First-principles data

Q: What does r²SCAN+U give for Al2FeAc3O9 (space group C2/m)?
A: The density is 8.71 g/cm3 and the formation energy ΔE_cp relative to the most competing phases is 8 meV/atom.

Task: estimate the r2SCAN result for perovskite AlTi3C.
Answer: density 4.19 g/cm3, formation energy ΔE_cp relative to the most competing phases -10 meV/atom, cohesive energy E_c 5.72 eV atom⁻¹ and electronic DOS g(E_F) 0.53 per eV per atom

Q: What does r2SCAN give for LiGdOSe (space group P4/nmm)?
A: The density is 6.21 g/cm3, the formation energy ΔE_cp relative to the most competing phases is 9 meV/atom and the cohesive energy E_c is 5.35 eV atom⁻¹.

Q: What does r2SCAN give for Ru4ZrHfSi2 (space group P4/mmm)?
A: The density is 10.37 g/cm3, the formation energy ΔE_cp relative to the most competing phases is 2 meV/atom and the cohesive energy E_c is 6.64 eV atom⁻¹.

Q: What does r2SCAN give for Ba2Cd3O5 (space group Immm)?
A: The density is 7.02 g/cm3, the formation energy ΔE_cp relative to the most competing phases is 51 meV/atom and the cohesive energy E_c is 3.99 eV atom⁻¹.

Q: What does r²SCAN+rVV10 give for Y3CsSb2Te2 (space group R-3m)?
A: The density is 5.48 g/cm3, the formation energy ΔE_cp relative to the most competing phases is 10 meV/atom and the cohesive energy E_c is 4.58 eV atom⁻¹.

Q: What does PBEsol give for Y7RbTe20 (space group Cmcm)?
A: The density is 5.95 g/cm3, the formation energy ΔE_cp relative to the most competing phases is 4 meV/atom and the electronic DOS g(E_F) is 0.14 per eV per atom.

Q: What does r²SCAN+rVV10 give for AuNaK2 (space group Cmcm)?
A: The density is 3.12 g/cm3, the formation energy ΔE_cp relative to the most competing phases is 47 meV/atom, the cohesive energy E_c is 1.81 eV atom⁻¹ and the electronic DOS g(E_F) is 0.32 per eV per atom.

Task: estimate the PBEsol result for Cu2TlTe2 (space group I4/mmm).
Answer: density 8.29 g/cm3 and electronic DOS g(E_F) 0.32 per eV per atom

Task: estimate the r2SCAN result for Dy2Pt6Ga (space group C2/m).
Answer: density 16.07 g/cm3, formation energy ΔE_cp relative to the most competing phases 0 meV/atom and electronic DOS g(E_F) 0.45 per eV per atom

Q: What does r2SCAN give for Ni5Ce (space group P6/mmm)?
A: The density is 8.96 g/cm3, the formation energy ΔE_cp relative to the most competing phases is -45 meV/atom, the cohesive energy E_c is 4.84 eV atom⁻¹ and the electronic DOS g(E_F) is 0.83 per eV per atom.
Experimentally, Ni5Ce (P6/mmm) has a density of 8.75 g/cm³ (CaCu5 type, X-ray density from lattice constants).

Q: What does r²SCAN+rVV10 give for Sc3Li2RbO6 (space group P2/m)?
A: The density is 3.81 g/cm3, the formation energy ΔE_cp relative to the most competing phases is 70 meV/atom and the cohesive energy E_c is 5.95 eV atom⁻¹.